DFT results

[r2SCAN] rhombohedral Li-Pt-Cu compound LiPt2Cu2 (R-3m, #166): smallest principal value of the phonon-limited resistivity tensor at 300 K = 3.17 uOhm cm, resistivity anisotropy ρ_max/ρ_min = 7.16, phonon-limited resistivity at 77 K from the Ziman formula (r2SCAN) = 0.72 uOhm cm, phonon-limited (1/ρ)(dρ/dT) at T = 300 K from r2SCAN = 0.361 % per K, r2SCAN Drude scattering time τ at 300 K = 23.7 fs, Drude plasma frequency calculated with r2SCAN = 6.81 eV
[r2SCAN] ZrGeTe (P4/nmm): smallest principal value of the phonon-limited resistivity tensor at 300 K = 14.17 uOhm cm
[PBEsol] CsCl-type TiOs: smallest principal value of the phonon-limited resistivity tensor at 300 K = 3.88 uOhm cm, resistivity anisotropy ρ_max/ρ_min = 1.00, phonon-limited electrical resistivity at 77 K from the Ziman formula = 0.38 uOhm cm, phonon-limited (1/ρ)(dρ/dT) at T = 300 K = 0.40 % per K, Drude relaxation time at 300 K = 58.3 fs, PBEsol plasma energy = 4.65 eV
[r2SCAN] hexagonal actinium nickel germanide AcNi4Ge (P-6m2, #187): smallest principal value of the phonon-limited resistivity tensor at 300 K = 14.21 uOhm cm, resistivity anisotropy ρ_max/ρ_min = 2.53, phonon-limited resistivity at 77 K from the Ziman formula (r2SCAN) = 4.26 uOhm cm, phonon-limited (1/ρ)(dρ/dT) at T = 300 K from r2SCAN = 0.355 % per K, r2SCAN Drude scattering time τ at 300 K = 17.0 fs, Drude plasma frequency calculated with r2SCAN = 3.48 eV
[PBEsol] β-magnesium silver antimonide (P4/nmm, #129): smallest principal value of the phonon-limited resistivity tensor at 300 K = 48.09 uOhm cm, resistivity anisotropy ρ_max/ρ_min = 1.29, phonon-limited electrical resistivity at 77 K from the Ziman formula = 11.26 uOhm cm, phonon-limited (1/ρ)(dρ/dT) at T = 300 K = 0.34 % per K, Drude relaxation time at 300 K = 14.3 fs, PBEsol plasma energy = 2.57 eV